Simulation summary

Sr4SnS5 (space group I4) by r²SCAN+rVV10 shifted to the HSE06 gap => no(589 nm) 2.48, refractive index along the c axis at 589 nm 2.69
FeSn2(CN)6 (space group P-3) by r²SCAN+rVV10 shifted to the HSE06 gap => no(589 nm) 2.09, refractive index along the c axis at 589 nm 1.97
Na2USiO6 (space group I41/acd) by r²SCAN shifted to the HSE06 gap => no(589 nm) 1.80, refractive index along the c axis at 589 nm 1.76
SrNiF4 (space group Cmcm) by r²SCAN+U shifted to the HSE06 gap => refractive index n along [100] at λ = 589 nm 1.53, refractive index for 589 nm light polarised parallel to the b-axis 1.51, refractive index along the c axis at 589 nm 1.52
TlCaI3 (space group Cmcm) by r²SCAN+rVV10 shifted to the HSE06 gap => refractive index n along [100] at λ = 589 nm 2.24, refractive index for 589 nm light polarised parallel to the b-axis 2.23, refractive index along the c axis at 589 nm 2.21
TaO2At (space group Cmcm) by r²SCAN+rVV10 shifted to the HSE06 gap => refractive index n along [100] at λ = 589 nm 3.29, refractive index for 589 nm light polarised parallel to the b-axis 2.44, refractive index along the c axis at 589 nm 2.54
C16H12N2NiO8S4 (space group P-1) by r²SCAN+rVV10 shifted to the HSE06 gap => refractive index n at 31° from [010] (λ = 589 nm) 1.60, RI at 589 nm (vibration direction 55° from a) 1.98, RI at 589 nm (vibration direction 46° from a) 2.49
Ca2AgHgF8 (space group P-1) by r²SCAN shifted to the HSE06 gap => refractive index n at 46° from [010] (λ = 589 nm) 1.56, n (λ = 589 nm, E at 43° to c) 1.66, refractive index n at 44° from [010] (λ = 589 nm) 1.73
AgZnF5 (space group P-1) by r²SCAN shifted to the HSE06 gap => refractive index n at 51° from [010] (λ = 589 nm) 1.65, n (λ = 589 nm, E at 42° to c) 2.37, RI at 589 nm (vibration direction 28° from a) 3.21
Tl2CeAg2Te4 (space group C2/m) by r²SCAN+rVV10 shifted to the HSE06 gap => refractive index at 589 nm approximately along c* 3.76, refractive index for 589 nm light polarised parallel to the b-axis 3.56, RI at 589 nm (vibration direction 5° from a) 3.55
La3AsSe6 (space group Cmc21) by r²SCAN+rVV10 shifted to the HSE06 gap => refractive index n along [100] at λ = 589 nm 3.03, refractive index for 589 nm light polarised parallel to the b-axis 3.08, refractive index along the c axis at 589 nm 3.29
K5AgO2Se (space group P4/mmm) by r²SCAN+rVV10 shifted to the HSE06 gap => no(589 nm) 1.80, refractive index along the c axis at 589 nm 1.91
Te2Se (space group P63mc) by r²SCAN+rVV10 shifted to the HSE06 gap => no(589 nm) 5.67, refractive index along the c axis at 589 nm 8.24
SrPb2(BO3)2 (space group P-3) by r²SCAN+rVV10 shifted to the HSE06 gap => no(589 nm) 1.92, refractive index along the c axis at 589 nm 1.84
NpCl2F (space group Cm) by r²SCAN+rVV10 shifted to the HSE06 gap => refractive index along a* (λ = 589 nm) 1.81, refractive index for 589 nm light polarised parallel to the b-axis 1.86, refractive index along the c axis at 589 nm 1.86
PdSe6Cl2 (space group P21/c) by r²SCAN+rVV10 shifted to the HSE06 gap => RI at 589 nm (vibration direction 8° from a) 2.60, refractive index at 589 nm approximately along c* 3.11, refractive index for 589 nm light polarised parallel to the b-axis 3.56
Cr2S2BrCl (space group Pmm2) by r²SCAN+rVV10 shifted to the HSE06 gap => refractive index n along [100] at λ = 589 nm 2.79, refractive index for 589 nm light polarised parallel to the b-axis 4.09, refractive index along the c axis at 589 nm 2.53
Sr2Ru3O8 (space group C2/m) by r²SCAN shifted to the HSE06 gap => refractive index along a* (λ = 589 nm) 2.24, n (λ = 589 nm, E at 3° to c) 2.99, refractive index n at 3° from [010] (λ = 589 nm) 3.65
Tl2CeBiS4 (space group P2/m) by r²SCAN+rVV10 shifted to the HSE06 gap => refractive index for 589 nm light polarised parallel to the b-axis 2.86, RI at 589 nm (vibration direction 32° from a) 2.87, n (λ = 589 nm, E at 14° to c) 2.90
Ac3NpO7 (space group Cmcm) by r²SCAN shifted to the HSE06 gap => refractive index n along [100] at λ = 589 nm 2.01, refractive index for 589 nm light polarised parallel to the b-axis 2.00, refractive index along the c axis at 589 nm 1.97
Na4NiPd3O8 (space group C2/m) by r²SCAN+U shifted to the HSE06 gap => RI at 589 nm (vibration direction 21° from a) 2.21, refractive index for 589 nm light polarised parallel to the b-axis 2.66, n (λ = 589 nm, E at 53° to c) 3.09
Cs2PaOI5 (space group I4mm) by r²SCAN+rVV10 shifted to the HSE06 gap => no(589 nm) 1.98, refractive index along the c axis at 589 nm 1.96
La2ZnPdO6 (space group R-3) by r²SCAN shifted to the HSE06 gap => no(589 nm) 2.65, refractive index along the c axis at 589 nm 2.56
GdYF6 (space group P-6) by r²SCAN shifted to the HSE06 gap => no(589 nm) 1.50, refractive index along the c axis at 589 nm 1.52
BiMgIrO6 (space group P-31c) by r²SCAN shifted to the HSE06 gap => no(589 nm) 3.25, refractive index along the c axis at 589 nm 2.59
RbTlOsF6 (space group P312) by r²SCAN shifted to the HSE06 gap => no(589 nm) 1.64, refractive index along the c axis at 589 nm 1.56
Cs4K3NaBr8 (space group R-3m) by r²SCAN+rVV10 shifted to the HSE06 gap => no(589 nm) 1.66, refractive index along the c axis at 589 nm 1.67
EuCd2I6 (space group R-3m) by r²SCAN+rVV10 shifted to the HSE06 gap => no(589 nm) 2.20, refractive index along the c axis at 589 nm 2.09
NaBeSb (space group P63/mmc) by r²SCAN shifted to the HSE06 gap => no(589 nm) 4.35, refractive index along the c axis at 589 nm 4.46
Rb2NiPt2S4 (space group Fmmm) by r²SCAN+rVV10 shifted to the HSE06 gap => refractive index n along [100] at λ = 589 nm 2.71, refractive index for 589 nm light polarised parallel to the b-axis 2.63, refractive index along the c axis at 589 nm 2.94
Hg2GeS4 (space group I-4) by r²SCAN shifted to the HSE06 gap => no(589 nm) 3.02, refractive index along the c axis at 589 nm 2.93
C11H11NO4S (space group P-1) by r²SCAN+rVV10 shifted to the HSE06 gap => refractive index at 589 nm nearly normal to the bc plane 1.58, refractive index n at 37° from [010] (λ = 589 nm) 1.87, n (λ = 589 nm, E at 19° to c) 2.16